{"formula": "Be₃ZnSe₄", "sg": "#215", "case": "at 7.5 GPa", "xc": "vdW-DF3-opt1", "lowest optical phonon at the zone centre (negative if imaginary) [cm⁻¹]": 93.85}